A surface Hf atom (bonded to 5 O and F, and to N of the adsorbate; 3.4 Å below the adsorbate-free surface's top heavy atom) beside intact adsorbed NF3 on amorphous HfO2 bearing 6.7 fluorine atoms per square nanometer (adsorbate coverage of 0.84 per nm²) was studied in r²SCAN+rVV10 (remark: one small patch, and a learned potential made the glass; the surface is metastable, as it has a lower form; at best metastable, as a reacted form is lower), where its shortest Hf-O bond distance equals 1.95 Å, its longest Hf–O bond length equals 2.46 Å, its internuclear distance of the hafnium-fluorine bond equals 2.08 Å and its interatomic distance of the Hf-N bond (substrate to adsorbate) equals 2.68 Å.